Task: estimate the B2GP-PLYP-D3(BJ)//ωB97X-D3(BJ) result for gaseous Fe(CO) (name: carbonyliron) (remark: the triplet is spin-contaminated, so the true gap may differ much; a ground state's spin is unsure; the neutral has a lower form).
Answer: triplet energy relative to the quintet (without ZPE) 0.04 eV

Task: estimate the r2SCAN+rVV10 on rev-vdW-DF2 geometries result for one Ag atom on a free-standing 1H-TaS2 monolayer with a top-bottom S vacancy pair at the closest possible separation (remark: this method missed its lab check; noisy, as this method makes the sheet falsely magnetic).
Answer: E_b at the lowest-energy site, relative to the free atom (positive = bound) 3.26 eV, energy of the transition state for crossing the sheet, with the free atom as zero -1.51 eV, relative energy of the deepest site (zero: adatom on pristine sheet) -1.19 eV and E_TS for penetration vs. adatom on the pristine sheet 0.56 eV

Q: What does r2SCAN-D4//ωB97X-D3(BJ) give for gaseous Te(SiH3)2 (name: bis(silyl)tellurium) (remark: not checked against measurements)?
A: The vertical ionisation energy (VIE) is 8.44 eV, the adiabatic ionization potential is 8.17 eV, the AEA is 0.45 eV and the VDE of the anion is 1.82 eV.

Q: What does r2SCAN give for Pd16S7 (space group I-43m) (r2SCAN structure)?
A: The areal ballistic conductance for transport normal to the (001) plane is 0.275 ×10¹⁵ S/m², the areal ballistic conductance for transport normal to the (110) plane is 0.278 ×10¹⁵ S/m² and the areal ballistic conductance for transport normal to the (111) plane is 0.273 ×10¹⁵ S/m².

Task: estimate the optB88-vdW//rev-vdW-DF2 result for *CH2CCHCCH decomposition to *CH2CCHC + *CH over the Ni/Si-terminated (010) facet of NiSi (lattice constants b < a < c) (remark: not checked against measurements).
Answer: reaction energy relative to isolated adsorbed species, without coadsorbate interactions 0.13 eV

Task: estimate the CCSD(T)//PBE0-D3(BJ) result for the gas-phase reaction [InH2(NMe2)]2 → 2 InH2(NMe2) (remark: not checked against measurements).
Answer: ΔH_diss(298 K) 206.9 kJ mol⁻¹

Task: estimate the a collision-limit estimate on PBE0-D3(BJ) result for the gas-phase reaction GeH3(OSiMe3) → GeH3 + OSiMe3 (remark: not checked against measurements).
Answer: log10 of an upper bound on the high-pressure rate constant in s⁻¹ at 200 °C -27.5, log10 of an upper bound on the high-pressure rate constant in s⁻¹ at 300 °C -19.5 and log10 of an upper bound on the high-pressure rate constant in s⁻¹ at 400 °C -13.9

Q: What does rev-vdW-DF2 give for the saddle point for H migration into the Al(111) surface (H coverage 2.0 atoms/nm², between the most stable surface site and the most stable subsurface site up to 2.15 Å deep)?
A: The greatest distance moved by a host atom is 0.17 Å and the lattice distortion energy of the host is 0.09 eV.

Q: What does r2SCAN-D4//ωB97X-D3(BJ) give for the gas-phase dissociative electron attachment e⁻ + VO(NH2) → VO + NH2⁻ (remark: not checked against measurements)?
A: The E_th (thermochemical, 0 K) is 2.64 eV.

Q: What does HISS give for O interstitial defect in amorphous InGaZnO4, cooling rate = 3 K/ps (at a site where it rests at charge 0 as a peroxide ion, with O bonded to In at 2.19 Å, In at 2.22 Å, Zn at 2.26 Å, and O bonded to Ga at 2.10 Å, Zn at 2.11 Å) (remark: a learned potential made the glass; not checked against measurements, and a related check on crystals missed; one site in one model)?
A: The trap depth E_c − E_t (0/-2) is 1.63 eV and the trap level E_t − E_v (0/-2) is 2.03 eV.

Task: estimate the transition-state theory on HSE06-D3(BJ)//r2SCAN+rVV10 result for the etch step CH3Cl(g) → CH3 (on 1 O) + Cl (on 1 Ti) (CH3Cl breaking its C-Cl bond) on bare tetragonal SrTiO3(001), TiO2-ended (1.21 nm² cell) (remark: not checked against measurements).
Answer: log10(rate/s⁻¹) per free site, from the gas at 1 Torr and 250 °C -6.9, log10(rate/s⁻¹) per free site, from the gas at 1 Torr and 600 °C -3.5, log10 of the rate coefficient in s⁻¹ for crossing the activation barrier from the adsorbed state, 25 °C -13.5, log10 of the rate coefficient in s⁻¹ for crossing the activation barrier from the adsorbed state, 250 °C -2.7 and log10 of the rate coefficient in s⁻¹ for crossing the activation barrier from the adsorbed state, 600 °C 3.1

Q: What does ωB97M-V//r2SCAN+rVV10 with a CCSD(T) cluster correction give for the etch step (*NH)2(*O)SiF + H2O(g) → (*NH)(*O)SiF(OH) + *NH2 (H2O breaking the Si-N back bond; NH in place of two of the site's O neighbours) on α-cristobalite SiO2(101) with a single-silanol density of 4.9 × 10^14 cm⁻² (cell area 1.63 nm²) (remark: not checked against measurements)?
A: The pre-reaction adsorption energy, negative for a bound state is -0.58 eV and the reaction energy from the separated reactants to the product is -0.03 eV.

Q: What does r2SCAN+rVV10 give for the ferroelectric orthorhombic phase of HfO2 with 75% Zr on cation sites, the dopants filling neighbouring cation layers perpendicular to [100] one after another (free of stress, Zr24Hf8O64 per cell, coherent 180° polarization switching through the tetragonal (t) phase) (remark: this method missed its lab check; real films switch at far lower fields)?
A: The intrinsic E_c from the steepest slope of the path (forward) is 12.8 MV/cm and the E_c,int from the path's maximum slope, backward direction is 12.8 MV/cm.

Q: What does HSE06-D3(BJ)//r2SCAN+rVV10 give for the reaction SiHCl3(g) → SiHCl2* + Cl* (dissociative adsorption) at the two atoms of one dimer (bare Si and bare Si) on otherwise H-covered Si0.5Ge0.5(001)-2×1, strained to the lattice of Si (−2.0%) (2.36 nm² cell) (remark: r2SCAN+rVV10 missed its lab check on barriers; one random arrangement of the alloy)?
A: The E_a (relative to the adsorbed state) is 0.24 eV, the E_TS relative to separated reactants is -0.36 eV, the ΔE‡_rev is 2.28 eV and the energetic span of the reaction path (largest rise from any state to a later one) is 0.24 eV.

Task: estimate the B3LYP-D4/C-PCM result for the aqueous cleavage of the Si-Si bond of SiH(NH2)2-SiH3 (a cluster model of silicon-rich nitride) by OH⁻ (associative pathway, 3 additional explicit waters, etchant concentration 1 mol/L) (remark: this method missed its lab check).
Answer: Gibbs free energy rise ΔG (25 °C, between the two barrier-defining points of ωB97M-V) 49.5 kJ mol⁻¹

Task: estimate the HSE06 on r2SCAN+rVV10 geometries result for an isolated slab with 3 metal-atom layers built from bulk P21/c Hf0.5Zr0.5O2 in the (-111) orientation (alternating Hf and Zr planes, 4 O per surface per 44 Å² cell replaced by 2 F each) (remark: not checked against measurements; the k-mesh can miss a band edge).
Answer: electron affinity from the bulk CBM, averaged over both surfaces 5.30 eV